When a film of PbZrO3(100) on cubic CdS(110), coincidence cell 2 is calculated with r2SCAN+rVV10, the work of separation (WoS) is 0.599 J/m2, the smallest cross-interface atomic separation is 2.24 Å and the interface dipole potential step ΔV is -0.604 eV.
When a film of MoSe2(0001) on Ag2GeS3(010) is calculated with r2SCAN+rVV10, the work of separation (WoS) is 0.309 J/m2, the smallest cross-interface atomic separation is 3.26 Å and the interface dipole potential step ΔV is -0.117 eV.
When a film of Ca2SiO4(100) on GaAs(110) is calculated with r2SCAN+rVV10, the work of separation (WoS) is 0.467 J/m2, the smallest cross-interface atomic separation is 1.97 Å and the interface dipole potential step ΔV is -1.59 eV.
We ran r2SCAN+rVV10 on a film of MnO2(110) on monoclinic Ga2O3(100) and found that its work of separation (WoS) is 0.629 J/m2, its smallest cross-interface atomic separation is 2.05 Å and its interface dipole potential step ΔV is -0.00770 eV.
We ran r2SCAN+rVV10 on a film of Sr2Nb2O7(010) on BaB2Se6(001) and found that its work of separation (WoS) is 0.323 J/m2, its smallest cross-interface atomic separation is 2.88 Å and its interface dipole potential step ΔV is 0.0125 eV.
When a film of Se(10-10) on Cu2CdGeS4(110) is calculated with r2SCAN+rVV10, the work of separation (WoS) is 0.274 J/m2, the smallest cross-interface atomic separation is 2.80 Å and the interface dipole potential step ΔV is -0.453 eV.
We ran r2SCAN+rVV10 on a film of ScPt(110) on AlGaN2(010) [wurtzite (10-10)] (remark: this method failed a lab check: work of separation) and found that its work of separation (WoS) is 2.17 J/m2.
When a film of ScNiSb(100) on BaMg2P2(10-11) is calculated with r2SCAN+rVV10, the work of separation (WoS) is 1.32 J/m2, the smallest cross-interface atomic separation is 2.16 Å and the interface dipole potential step ΔV is 1.16 eV.
When a film of Ba2PCl(01-12) on hexagonal MoTe2(0001), coincidence cell 2 is calculated with r2SCAN+rVV10, the work of separation (WoS) is 0.366 J/m2, the smallest cross-interface atomic separation is 3.57 Å and the interface dipole potential step ΔV is -2.21 eV.
When a film of Na(100) on Co2FeGa(100), coincidence cell 2 is calculated with r2SCAN+rVV10, the work of separation (WoS) is 1.07 J/m2, the smallest cross-interface atomic separation is 2.89 Å and the contact potential difference is -1.59 eV.
We ran r2SCAN+rVV10 on a film of TiGa3(101) on Ru(0001) and found that its work of separation (WoS) is 4.33 J/m2, its smallest cross-interface atomic separation is 2.40 Å and its contact potential difference is -0.597 eV.
We ran r2SCAN+rVV10 on the Mo2C(101) (ζ-Fe2N structure)/Ca(111) interface and found that its interfacial cleavage energy is 2.42 J/m2, its adhesion energy W_ad (capped at twice the metal's surface energy) is 1.12 J/m2, its equilibrium wetting angle θ_eq is 0 deg and its interfacial spacing d is 1.95 Å.
When a film of InSbS3(001) on SrO(100) is calculated with r2SCAN+rVV10, the work of separation (WoS) is 0.297 J/m2, the smallest cross-interface atomic separation is 2.99 Å and the interface dipole potential step ΔV is 0.667 eV.
We ran r2SCAN+rVV10 on RuAl(110) on HfO2(110) (polar orthorhombic hafnia structure) (remark: this method failed a lab check: a work of adhesion's change between two substrates) and found that its interfacial cleavage energy is 1.86 J/m2, its adhesion energy W_ad (capped at twice the metal's surface energy) is 1.86 J/m2 and its equilibrium wetting angle θ_eq is 108 deg.
When I-4 Ni3P(110) on C2/m Zn2V2O7(110), fit 2 is calculated with r2SCAN+rVV10 (remark: this method failed a lab check: work of separation), the work of separation (WoS) is 0.925 J/m2.
We ran r2SCAN+rVV10 on the Ti-terminated Ti3SiC2(0001) (312 MAX structure)/Tl(0001) interface and found that its interfacial cleavage energy is 2.38 J/m2, its adhesion energy W_ad (capped at twice the metal's surface energy) is 0.938 J/m2, its equilibrium wetting angle θ_eq is 0 deg and its interfacial spacing d is 2.48 Å.
We ran r2SCAN+rVV10 on a film of IrO2(100) on Ga2Se3(010), coincidence cell 2 (remark: this method failed a lab check: work of separation) and found that its work of separation (WoS) is 1.24 J/m2.
When a film of Cs2Se3(110) on Ag3PSe4(010) is calculated with r2SCAN+rVV10, the work of separation (WoS) is 0.358 J/m2, the smallest cross-interface atomic separation is 3.13 Å and the interface dipole potential step ΔV is -1.00 eV.
We ran r2SCAN+rVV10 on a film of HfN(100) on ErAs(100) and found that its work of separation (WoS) is 1.31 J/m2, its smallest cross-interface atomic separation is 2.82 Å and its contact potential difference is -1.91 eV.
When a film of Li(100) on YPt2(100) is calculated with r2SCAN+rVV10, the work of separation (WoS) is 2.39 J/m2, the smallest cross-interface atomic separation is 2.41 Å and the contact potential difference is -1.35 eV.
We ran r2SCAN+rVV10 on a film of RbLaSe2(11-20) on SnO2(100) and found that its work of separation (WoS) is 1.14 J/m2, its smallest cross-interface atomic separation is 2.45 Å and its interface dipole potential step ΔV is -2.09 eV.
We ran r2SCAN+rVV10 on a film of RbF(100) on RbCaF3(100) and found that its work of separation (WoS) is 0.506 J/m2, its smallest cross-interface atomic separation is 2.40 Å and its interface dipole potential step ΔV is -0.712 eV.
We ran r2SCAN+rVV10 on a film of AlB2-type YSi2(10-11) on LaNi2(100) and found that its work of separation (WoS) is 2.72 J/m2, its smallest cross-interface atomic separation is 2.24 Å and its contact potential difference is 0.666 eV.
When P213 RhSi(100) on Fm-3m PaAs(100) is calculated with r2SCAN+rVV10, the work of separation (WoS) is 2.30 J/m2, the smallest cross-interface atomic separation is 2.58 Å and the contact potential difference is 1.28 eV.
When a film of Li(100) on SrMg(100) is calculated with r2SCAN+rVV10, the work of separation (WoS) is 1.11 J/m2, the smallest cross-interface atomic separation is 2.79 Å and the contact potential difference is -0.259 eV.
When a film of In(001) on Co2MnSi(110), coincidence cell 2 is calculated with r2SCAN+rVV10, the work of separation (WoS) is 1.97 J/m2, the smallest cross-interface atomic separation is 2.56 Å and the contact potential difference is -0.720 eV.
We ran r2SCAN+rVV10 on a film of Ta4AlC3(0001) on Cu(111), coincidence cell 2 and found that its work of separation (WoS) is 4.36 J/m2, its smallest cross-interface atomic separation is 2.53 Å and its contact potential difference is 0.0267 eV.
We ran r2SCAN+rVV10 on a film of BaO(100) on CaCd2Sb2(0001) and found that its work of separation (WoS) is 0.851 J/m2, its smallest cross-interface atomic separation is 2.30 Å and its interface dipole potential step ΔV is -2.30 eV.
We ran r2SCAN+rVV10 on a film of CaP(10-10) on Ca2AsI(0001) and found that its work of separation (WoS) is 0.754 J/m2, its smallest cross-interface atomic separation is 2.91 Å and its interface dipole potential step ΔV is -1.54 eV.
We ran r2SCAN+rVV10 on a film of Mg(0001) on CaF2(111) (remark: this method failed a lab check: work of separation) and found that its work of separation (WoS) is 0.296 J/m2.
We ran r2SCAN+rVV10 on a film of ZnAl2Se4(100) on ZnO(11-20) and found that its work of separation (WoS) is 0.346 J/m2, its smallest cross-interface atomic separation is 2.61 Å and its interface dipole potential step ΔV is -1.00 eV.
We ran r2SCAN+rVV10 on a film of LaOF(001) on ZnSe2(100) and found that its work of separation (WoS) is 0.728 J/m2, its smallest cross-interface atomic separation is 2.12 Å and its interface dipole potential step ΔV is -0.838 eV.